At the RPBE on r²SCAN geometries level, the recoil ejection of Hf from the surface of Cl-modified hydroxylated m-HfO2(-111) (2.3 terminal + 2.3 bridging OH/nm², 0.8 OH/nm² replaced by Cl) (Hf kicked along the outward surface normal, bonded by 6 Hf-O and 1 Hf-Cl bonds, 1.91 Å beneath the topmost atom, 1.31 nm² supercell, T = 0 K) (remark: not checked against measurements) shows an energy cost of removing a neutral hafnium atom with all atomic positions fixed of 22.47 eV.